{"formula": "YRu3B2 (20-21)", "sg": "No. 191", "xc": "r2SCAN+rVV10", "surface formation energy [J/m^2]": 2.61}
{"formula": "Mn2GeTe4", "sg": "Pnma", "case": "(101) surface", "xc": "DFT-r2SCAN", "surface formation energy [J/m^2]": 0.37}
{"formula": "LiCaSbSiO6 (210)", "sg": "No. 86", "xc": "DFT-r2SCAN", "remark": "may be polar", "surface formation energy [J/m^2]": 1.53}
{"formula": "Sn5Sb6", "sg": "R-3m", "xc": "DFT-r2SCAN", "bulk modulus B_0 [GPa]": 52}
{"formula": "TaO(AsO4)", "sg": "No. 5", "xc": "DFT-r2SCAN", "low-frequency dielectric constant": 17.5}
{"formula": "Ga4SiS4 (110)", "sg": "No. 82", "xc": "DFT-r2SCAN", "surface formation energy [J/m^2]": 0.53}
{"formula": "Ba5SrTe2O12", "sg": "I41/a", "xc": "r2SCAN+rVV10", "modulus of rigidity [GPa]": 43, "elastic modulus [GPa]": 113}
{"formula": "HfTe2O6", "sg": "No. 12", "xc": "DFT-r2SCAN", "modulus of rigidity [GPa]": 26, "elastic modulus [GPa]": 63}
{"formula": "V3WN4 (40-41)", "sg": "No. 187", "xc": "DFT-r2SCAN", "surface formation energy [J/m^2]": 2.99}
{"formula": "Zr3C2N", "sg": "No. 164", "xc": "DFT-r2SCAN", "magnetic moment [μB per atom]": 0.00}
{"formula": "W15Te6Se10S14", "sg": "No. 143", "xc": "HSE06+D3", "magnetic moment [μB per atom]": 0.00}
{"formula": "SmHfZr4GeNbO16 (021)", "sg": "No. 17", "xc": "DFT-r2SCAN", "surface formation energy [J/m^2]": 1.40}